Computed values

amorphous In-Zn mixed oxide with a molar In-to-Zn ratio of 1:2, O atom (bonded to 3 In and 1 Zn; 3.41 Å from the defect) at an O vacancy holding one H (charge +1; as H on metal; the missing O was bonded to 4 Zn; nearest metals Zn at 1.9 Å, Zn at 1.9 Å, Zn at 2.0 Å, Zn at 2.5 Å and Zn at 3.5 Å) by HSE06 on r2SCAN geometries (remark: such values missed their lab check; a learned potential made the glass; the sign means little, as η is near 1) → quadrupole coupling C_Q of ¹⁷O -1.87 MHz
In-Ga-Zn oxide (amorphous, 3:1:2 metal atomic ratio), H on metal at interstitial H (charge -1) by HSE06 on r2SCAN geometries (remark: such values missed their lab check, which had only other elements; a learned potential made the glass; some sites aren't minima in HSE06; some sites include a lasting rearrangement of the glass; most sites probably have a lower form) → size of the quadrupole coupling C_Q of ²H (mean over 28 sites) 0.058 MHz, size of the quadrupole coupling C_Q of ²H (lowest of 28 sites) 0.028 MHz, size of the quadrupole coupling C_Q of ²H (highest of 28 sites) 0.079 MHz, scatter (1σ) of the size of the quadrupole coupling C_Q of ²H (over 28 sites) 0.014 MHz, size of the quadrupole coupling C_Q of ²H (mean over the 3 sites where it's bonded to 2 In) 0.056 MHz
In-Ga-Zn oxide (amorphous, 5:1:3 metal atomic ratio), In atom (bonded to 5 O; to 6 O without the defect; 2.46 Å from the defect) at an O vacancy (charge +2; the missing O was bonded to 2 In and 2 Zn; nearest metals In at 2.3 Å, In at 2.5 Å, Zn at 2.5 Å, Zn at 2.7 Å and Zn at 2.8 Å) by HSE06 on r2SCAN geometries (remark: such values missed their lab check, which had only other elements; a learned potential made the glass; includes a lasting rearrangement of the glass) → quadrupole coupling C_Q of ¹¹⁵In -277 MHz
C$_{2}$H$_{6}$ adsorbed on Ge(100)-(2×1) with one OH and one H per dimer, all OH on the same side of the row, associative (non-dissociative) adsorption at 0.78 nm⁻² by ωB97M-V//r2SCAN+rVV10 (remark: not checked against measurements) → adsorption energy (negative if bound) -0.25 eV
NbB$_{2}$ (P6/mmm, No. 191), vacancy-assisted vanadium migration, Nb-site substitutional–vacancy pair, vacancy also on the Nb site by RPBE on r2SCAN geometries (remark: the same calculation in r2SCAN missed its lab check) → activation energy of diffusion at a fixed vacancy concentration 5.43 eV
W(110) with one threefold-site O atom per two top-layer W atoms (2×1 periodicity), Cl atom (bonded to 3 W of the surface) of the adsorbed product of the step TiCl4 → TiCl3* + Cl*, coverage 0.88 × 10¹⁴ cm⁻² by r2SCAN ΔSCF on r2SCAN+rVV10 geometries (remark: not checked against measurements; the product may have lower forms) → core-level Cl 2p3/2 binding-energy shift (relative to Cl bonded to Ti in gaseous TiCl4, after adding the adsorbate-free surface's work function) -1.89 eV, initial-state part of the Cl 2p3/2 shift (relative to Cl bonded to Ti in gaseous TiCl4, after adding the adsorbate-free surface's work function) 0.74 eV, final-state (screening) part of the Cl 2p3/2 shift (relative to Cl bonded to Ti in gaseous TiCl4, after adding the adsorbate-free surface's work function) -2.63 eV
AlN(0001), with OH on three in four of the top Al atoms and H2O on the rest, N atom (in C8H26HfN4; bonded to 2 C and Hf; one of 2 alike) of reacted Hf(NMe2)4 (turned into C8H26HfN4 (with H2 from the slab, on O)), coverage 1.00 per nm² by PBEsol ΔSCF on r2SCAN+rVV10 geometries (remark: not checked against measurements; the slab has an unscreened polarization field; the surface is metastable, as it has a lower form; other products may be lower) → core-level N 1s binding-energy shift (relative to N bonded to 2 C and Hf in gaseous Hf(NMe2)4) 0.62 eV
Mo$_{2}$C (Pbcn, No. 60), substitutional Mg impurity at the Mo site ($\mathrm{Mg_{Mo}}$), rich limits from the elemental reference phases or the onset of spontaneous vacancy formation, neglecting secondary compound phases by optB86b-vdW on r2SCAN geometries (remark: not checked against measurements) → solution energy (Mo-rich, Mg from bulk Mg) 0.75 eV, solution energy (C-rich, Mg from bulk Mg) 0.47 eV
WN (Pm-3m), C migration by the interstitial mechanism, on the way C takes a site of N and pushes that atom out, under 1 bar each of CH4 and H2, as if the solution stayed dilute and no compound formed by RPBE + harmonic transition-state theory on rescaled r2SCAN geometries and vibrations (remark: not checked against measurements; a lower path may have been missed; reaching this path from the most stable site may cost more) → log10 of the permeability in atoms/(m s) (100 °C) -60.7, log10 of the permeability in atoms/(m s) (400 °C) -21.1
SiCl$_{4}$ adsorbed on a silicon-terminated Mo$_{3}$Si(110) slab precovered with 4.4 chlorine atoms per nm², cell cross-section 1.35 nm^2 by RPBE//rev-vdW-DF2 (remark: the same calculation in rev-vdW-DF2 missed its lab check on clean surfaces) → adsorption energy (negative if bound) 0.51 eV
F-43m GaSb with [Zn_Ga] = 1.1×10²¹ cm⁻³ (6.25% of Ga sites), periodically arranged neutral impurities, cell dimensions from r2SCAN+rVV10 for the undoped crystal, no spin-orbit interaction by TASK on r2SCAN geometries (remark: not checked against measurements) → dopant scattering potential for holes (rms matrix element times cell volume, between states 0.73 Å⁻¹ apart and 0.32 eV from the band edge) 71 eV Å³
hydroxylated α-Al2O3(0001), with 15.3 bridging OH per nm², C atom (in a molecule with no bond to the surface; bonded to 3 H and C; one of 4 alike) of intact adsorbed Si(OEt)4, coverage 0.73 per nm² by r2SCAN ΔSCF on r2SCAN+rVV10 geometries (remark: not checked against measurements) → core-level C 1s binding-energy shift (relative to C bonded to 3 H and C in gaseous Si(OEt)4) -0.81 eV, initial-state part of the C 1s shift (relative to C bonded to 3 H and C in gaseous Si(OEt)4) 0.01 eV, final-state (screening) part of the C 1s shift (relative to C bonded to 3 H and C in gaseous Si(OEt)4) -0.82 eV
bare Co(0001), O atom (in CO; bonded to C; one of 2 alike) of the adsorbed product of the step W(CO)5* → W(CO)4* + CO* (earlier: W(CO)6 dissociates at its bond to CO), coverage 1.19 per nm² by r2SCAN ΔSCF on r2SCAN+rVV10 geometries (remark: its lab check passed, but had no case like this; the product may have lower forms) → core-level O 1s binding energy (from the Fermi level, calibrated to one measured line) 530.80 eV
hydroxylated (001) surface of anatase TiO$_{2}$, bearing 4.7 terminal OH groups per square nanometre, reaction O-H* + O-Ti(OiPr)3* → (O)2Ti(OiPr)2* + iPrOH (later ligand exchange; following O-H* + Ti(OiPr)4 → O-Ti(OiPr)3* + iPrOH; the grafted Ti is bonded to one O and one OH of the surface), periodic surface cell, 1.28 nm² by r2SCAN+rVV10 (remark: this method missed its lab check on barriers; the path ends above the lowest product, and the step's own rise may be far lower) → overall barrier (largest rise from any state to a later one, desorption included) 1.53 eV
the reaction Al(EtCp)(CH3)2* → Al(EtCp)(CH3)* + CH3* on Al/Ru-terminated RuAl(110) by harmonic transition-state theory on rev-vdW-DF2 (remark: this method missed its lab check on barriers; an adsorbate's ring lies on the surface, and has nearly left its metal) → log10 of the forward rate constant in s⁻¹ (200 °C) 13.0, log10 of the forward rate constant in s⁻¹ (300 °C) 13.0, log10 of the forward rate constant in s⁻¹ (400 °C) 13.0, log10 of the backward rate constant in s⁻¹ (300 °C, per site at unit coverages) 10.8
hexagonal La2O3 (P-3m1), Y on La's site next to a vacancy of La, charge -3 by DFT (r2SCAN) (remark: such values missed their lab check) → initial-state O 1s binding-energy shift from the perfect crystal (one atom 3.8 Å from the defect's centre, the higher in value of 2 sorts there) -0.53 eV, initial-state O 1s binding-energy shift from the perfect crystal (mean over 2 atoms 4.0 Å from the defect's centre) -0.43 eV, initial-state O 1s binding-energy shift from the perfect crystal (one atom 4.4 Å from the defect's centre) -0.23 eV, initial-state O 1s binding-energy shift from the perfect crystal (one atom 4.9 Å from the defect's centre) -0.54 eV, initial-state O 1s binding-energy shift from the perfect crystal (one atom 5.2 Å from the defect's centre) -0.23 eV
(001) surface of SnF$_{4}$, top Sn atom (originally bonded to 6 F) carrying 2 N2H4, 1.65 nm^2 surface supercell by r2SCAN+rVV10 → Bader charge of the Sn atom 2.62 e, total Bader charge of the ligands 0.67 e, outward displacement of the Sn atom 1.40 Å, length of the Sn atom's shortest bond to the surface 2.04 Å, number of the Sn atom's remaining bonds to the surface 2
bare Ir(111), C atom (bonded to 3 H and Al; C-Al 1.94 Å) of intact adsorbed AlHMe2, coverage 0.98 per nm² by r2SCAN on r2SCAN+rVV10 geometries (remark: at best metastable, as a reacted form is lower) → Bader charge of C (ground state) -0.81 e, Bader charge of C (with the core hole, counting its charge) -1.41 e, adsorbate's gain of Bader electrons with the core hole (which overstates the charge transfer) 0.32
decomposition of surface-bound CH$_{3}$CH$_{2}$I to surface-bound CH$_{3}$CHI and H on Mo(110) with 8.9 coadsorbed Cl atoms per nm², cell cross-section 1.12 nm^2 by rev-vdW-DF2 (remark: not checked against measurements; the layer rearranges into a higher form than its reference, and a lower one may exist) → reaction energy (each species adsorbed separately) 1.43 eV
gaseous In(dmp), name: (3-dimethylaminopropyl)indium by G0W0@ωB97X-D3(BJ)//ωB97X-D3(BJ) → binding energy of occupied level 1 (counted from the highest, with levels of like energy grouped) 6.6 eV
monoclinic ZrO2 (P21/c), Hf on Zr's site next to N on O's site, charge 0, spin 1/2, on the O site with 3 Zr at a mean 2.09 Å, about C1 symmetry, nucleus: O with 3 Zr at 2.05 to 2.15 Å, 2.83 Å from the atom with the most spin by hybrid DFT (HSE06) (remark: this charge is never the stable one; the sign means little, as η is near 1) → quadrupole coupling eQVzz/h of ¹⁷O -0.50 MHz, field-gradient asymmetry η 0.95
an O vacancy near the interface of orthorhombic HfO2(100) on amorphous SiO2, 4.4 Å into the amorphous SiO2 from interface 1, at a site bonded to 2 Si by DFT (r2SCAN) (remark: one site in one model; not converged with the cell's size; the same calculation in HSE06 missed its lab check) → transition level above valence band of orthorhombic HfO2 (+2/0) 3.44 eV
[NbO(C$_{3}$H$_{2}$O$_{4}$)(C$_{3}$H$_{3}$O$_{4}$)(H$_{2}$O)$_{2}$] in water, distorted pentagonal bipyramidal, singlet, ligand bound by 4 carboxyl O, protonated at carboxyl O; ligand, in any protonation state: malonate by B3LYP-D4/C-PCM with no outer waters → highest harmonic wavenumber 3798 cm-1
gaseous Mg(thd), name: (2,2,6,6-tetramethyl-3,5-heptanedionato)magnesium by binary-encounter-Bethe (BEB) theory on G0W0 levels//ωB97X-D3(BJ) (remark: not checked against measurements) → electron energy at the peak of the ionization cross section 72 eV
InGaZnO$_{4}$ (P2/m, No. 10), substitutional N impurity at the O site adjacent to a Zn vacancy defect ($\mathrm{N_{O}}$–$\mathrm{v_{Zn}}$), cations ordered, before electron capture at the O site with 3 In + 1 Zn (2.12 Å mean bond length), after it at the O site with 2 Ga + 2 Zn (1.99 Å mean bond length), net moment 0 μB at charge +3 and 1 μB at charge +2 by DD-r2SCAN (remark: it has rearranged away from the named sites; the same atoms are lower as another defect; an unsure charge correction; such values missed their lab check) → relaxation energy (charge +3, from the geometry of charge +2) 1.53 eV, Huang Rhys factor (charge +3, from the geometry of charge +2) 67, effective phonon energy (charge +3, along the +3/+2 configuration coordinate) 20 meV, relaxation energy (charge +2, from the geometry of charge +3) 1.75 eV, Huang Rhys factor (charge +2, from the geometry of charge +3) 60, effective phonon energy (charge +2, along the +3/+2 configuration coordinate) 26 meV
Y-V co-doped m-HfO$_{2}$ (P21/c), 3.12 cat% Y and 3.12 cat% V, cell and ions relaxed to zero stress, single Hf$_{30}$YVO$_{64}$ SQS cell by r2SCAN+rVV10 (remark: not checked against measurements) → Hill bulk modulus 169 GPa, Hill shear modulus 94 GPa
bixbyite In$_{2}$O$_{3}$, substitutional Mo impurity at the In site adjacent to an interstitial F atom ($\mathrm{Mo_{In}}$–$\mathrm{F_{i}}$), charge 0, spin 1, on the In site with 6 O at a mean 2.19 Å, about C1 symmetry, nucleus: In with 6 O at 2.11 to 2.21 Å, 3.41 Å from the atom with the most spin by DD-PBE0 on HSE06 geometries → quadrupole coupling eQVzz/h of ¹¹⁵In 188 MHz, net spin on the atom (in its Voronoi cell) 0.006 electrons
amorphous In-Ga mixed oxide with a molar In-to-Ga ratio of 1:1, In atom (with a share of the trapped electrons; neighbours O at 2.15, 2.15, 2.16 and 2.32 Å; nearest metal Ga at 2.96 Å; 1.74 Å from the defect) at an O vacancy (charge 0; the missing O was bonded to 3 In and 1 Ga; nearest metals In at 1.7 Å, Ga at 1.8 Å, In at 2.2 Å, In at 2.6 Å and Ga at 3.0 Å) by DFT (r2SCAN) (remark: such values missed their lab check, which had only other elements; a learned potential made the glass) → quadrupole coupling C_Q of ¹¹⁵In 146 MHz, field-gradient asymmetry η 0.45
C (Fd-3m), Al on C's site next to interstitial C, charge -2, spin 1/2, about Cs symmetry, nucleus: C with 4 C at 1.50 to 1.56 Å, 2.17 Å from the atom with the most spin, mean of 2 alike by r2SCAN on HSE06 geometries → net spin on the atom (in its Voronoi cell) 0.033 electrons
amorphous SiOCN with 11 at.% H (Si$_{40}$O$_{40}$N$_{18}$C$_{10}$H$_{14}$ model), reaction Si-C + HCl → Si-Cl + H-C of one molecule with one Si-C bond, for one representative 1.88 Å Si–C bond, attacked Si coordinated by 2 O and 2 C, leaving C by 2 H and 2 Si, at 106°, 107° and 120° to the breaking bond by rev-vdW-DF2 on r2SCAN+rVV10 geometries (remark: barely checked against measurements; the glass is a bond-switching model; probably about 0.2 eV too low, to judge by coupled cluster on molecules) → transition-state energy (relative to the free gas and the empty glass) 1.62 eV, activation barrier (from the molecule's lowest state beside the bond) 2.05 eV
ferroelectric orthorhombic HfO$_{2}$, substitutional Zr impurity at the Hf site ($\mathrm{Zr_{Hf}}$) by DD-RSH-CAM (remark: the carriers may be the host's own; a charge may not be stable; a further charge may be stable) → lowest stable charge -4 e
B4 ZnO, substitutional Li impurity at the Zn site adjacent to a substitutional Na impurity at the Zn site ($\mathrm{Li_{Zn}}$–$\mathrm{Na_{Zn}}$), minimum-energy configuration at every charge state by hybrid DFT (HSE06) (remark: the pair may not be bound; its two charges lie on unlike sites or axes; not checked against measurements) → transition level above valence band (-1/-2) 1.09 eV, pressure coefficient of the transition level's height above the valence band (-1/-2) -7 meV/GPa, pressure coefficient of the transition level's depth below the conduction band (-1/-2) 23 meV/GPa